First-principles data

formula; symmetry; method; remark; net magnetic moment [μB per atom]; experiment
orthorhombic Mg2CdTeSe2; Cmc2_1; r2SCAN; -; 0.00; -
Zr4NiRu3; Im-3m; r2SCAN; -; 0.00; -
monoclinic LiCrP2O7 (lithium chromium pyrophosphate); P2_1; r2SCAN+U; the magnetic order is undecided; 0.27; -
trigonal BaCaGa4O8; P-31m; HSEsol; -; 0.00; -
LiLaSe2; R-3m; r2SCAN; -; 0.00; -
trigonal SnSb2Te3; P3m1; r2SCAN+rVV10; -; 0.00; -
PrGa; Cmcm; r2SCAN; "4f moments left out; the magnetic order is undecided"; 0.12; -
orthorhombic Co3B (tricobalt boride); Pnma; r2SCAN; -; 1.06; saturation moment per atom 0.84 μB (printed per 3d atom)